Computed values

## InB$_{4}$NAs$_{4}$ [R3m], +1.2% biaxial strain in the (10-10) plane
HSE results
volume: 14 Å³/atom

## HgPb$_{2}$O$_{2}$I$_{2}$ [C2/m]
LDA results
volume: 24 Å³/atom

## silicon carbide [Cm]
HSE results
density of states within about 0.2 eV of the Fermi level: 0.122 states/eV per atom

## MgBa$_{3}$N [Pm$\bar{3}$m]
r2SCAN+D3(BJ) results
formation energy: -0.3 eV/atom

## cesium iodate [Pmn2$_{1}$]
PET-OMat-S (machine-learned potential) results
lowest optical phonon at the zone centre (negative if imaginary): 25.16 cm⁻¹

## AlInTiY [P4mm]
GGA-PBEsol results
remark: not the ground state
elastic constant C33: 111.7 GPa
elastic constant C44: 54.63 GPa
largest spin moment on one atom: 0.644 μB

## PbSn$_{3}$Cs$_{4}$Sb$_{4}$ [P3m1]
HSE results
remark: without LO-TO splitting
highest zone-center phonon frequency: 165 cm-1

## PtTiSi [F$\bar{4}$3m], +2% biaxial strain in the (110) plane
TASK results
calculated band gap: 1.0 eV

## Ga$_{4}$SrBaS$_{4}$Se$_{4}$ [C222], at 4 GPa
HSE results
remark: without LO-TO splitting
highest zone-center phonon frequency: 398 cm-1

## MgZn4Se2Te3 [I-4m2], -1.2% uniaxial strain along [001]
HISS+SOC results
calculated smallest direct gap: 2.181 eV

## FeCrB$_{2}$ [Amm2]
HSE results
remark: doubtful
lowest optical phonon at the zone centre (negative if imaginary): 216.3 cm⁻¹

## MoVTaS$_{6}$ [P3m1]
rVV10 results
volume: 19 Å³/atom